At the DFT (LDA) level, the (101) surface of MnSn2 (I4/mcm) (10.3 Å film) shows a work function of 4.54 eV.
According to PET-OMAD-S (machine-learned potential), cubic Cs2NiF6 (cesium hexafluoronickelate(IV)) (#225) has a volume of 19.3 Å³ per atom.
At the PBE+D3(BJ) level, a nanosheet of monoclinic TiSnSSe3 (#6) (layer count 2) shows a density of states within about 0.2 eV of the Fermi level of 0.213 states/eV per atom.
At the DFT-PBE level, Cd on the In site (Cd_In) (site 2 of 5) in orthorhombic Ag4In7Bi (#38) (3.57% Cd substitution) (remark: doubtful) shows a density of states within about 0.4 eV of the Fermi level of 0.378 states/eV per atom.
At the DFT-PBEsol level, monoclinic ScNbO4 (scandium niobate) (#7) shows a density of 5.189 g/cm³, a mean distance to the nearest neighbour of 1.977 Å, a lattice constant a of 4.997 Å, a lattice constant b of 5.072 Å, a lattice constant c of 5.164 Å and a β of the conventional cell of 99.22 °.
At the DFT-PBE level, the (001) surface of rock-salt PbTe (Fm-3m) (13.1 Å film) shows a calculated band gap of 1.11 eV. As measured, bulk PbTe (Fm-3m) has a band gap of 0.29 eV (bulk).
According to DFT-r2SCAN, the (10-11) trigonal SrAl2Si2 surface (#164) (t_film = 6.5 Å) has a calculated band gap of 0.20 eV.
At the DFT-r2SCAN level, tetragonal TiIr2Al (#123) shows a density of states within about 0.4 eV of the Fermi level of 0.385 states/eV per atom.
According to PBE0@PBE, a nanosheet of Mo3Te2Se4 has an ionization potential of 5.56 eV.
At the DFT-r2SCAN level, cubic Ti4Fe3Co (#229) (remark: doubtful: it includes the strain energy of another functional's geometry) shows an energy of mixing from TiFe and TiCo in the Pm-3m structure of 4.579 meV/atom.
At the DFT-PBE level, the (11-20) rhombohedral Si2CGe surface (#160) (t_film = 5.3 Å) shows a surface energy of 1.18 J/m².
At the r2SCAN+D3(BJ) level, Nb on the Zr site (Nb_Zr) in trigonal ordered Zr0.5Ti0.5S2 (#164) (1 of 4 replaced) (remark: doubtful) shows a net spin moment of the cell of 0.125 μB and a largest spin moment on one atom of 0.050 μB.
According to PET-OMat-S (machine-learned potential), the (11-20) trigonal NiCuIn surface (#156) (t_film = 4.2 Å) has a surface energy of 0.99 J/m².
At the DFT-PBEsol level, Hf substituting for Zr in ZrNi4Zn (F-43m) (1 in 4) shows a lattice constant a of 6.673 Å, a mean distance from the doped site to its 16 nearest neighbours of 2.789 Å and a change in volume per atom of -0.354 %.
At the revPBE level, tetragonal PtCo3Al4 (#123) shows a calculated band gap of 0.00 eV.
According to DFT-PBEsol, Sb on the Mg site (Sb_Mg) in tetragonal MgLu2S4 (#141) (1 of 4 replaced) has a lattice constant a of 7.752 Å, a lattice constant c of 10.87 Å, a mean distance from the doped site to its 4 nearest neighbours of 2.624 Å and a change in volume per atom of 2.001 %.
At the DFT-PBE level, the (001) monoclinic SnGeSi surface (#12) (film thickness: 10.6 Å, termination: H) shows an ionization potential of 4.70 eV.
According to DFT-PBE, N substituting for O (site 3 of 3) in KLaTi2O6 (Amm2) (1 in 18) (remark: doubtful) has a largest spin moment on one atom of 0.533 μB.
At the DFT (LDA) level, the (10-10) 4H-silicon carbide surface (film thickness: 5.3 Å, termination: H) shows an electron affinity of 2.19 eV.
According to MACE-MPA-0+D3(BJ) (machine-learned potential), monoclinic In2Al3Ga5N10 (#6) has a bulk modulus of 224 GPa.
According to r2SCAN+rVV10, the (001) monoclinic Cd2P3I surface (#15) (t_film = 14.7 Å) (remark: doubtful: it includes the strain energy of another functional's geometry) has a surface energy of 0.92 J/m².
At the DFT (LDA) level, Ti on the Cr site (Ti_Cr) in C15 NbCr2 (#227) (1 of 16 replaced) (remark: doubtful: it includes the strain energy of another functional's geometry) shows a substitution energy of -0.15 eV.
According to DFT-PBE, the (001) tetragonal IrPt4 surface (#87) (t_film = 5.9 Å) has a surface energy of 2.02 J/m².
According to SevenNet-0 (machine-learned potential), the (110) tetragonal CuAl3 surface (#123) (t_film = 9.8 Å) has a surface energy of 0.67 J/m².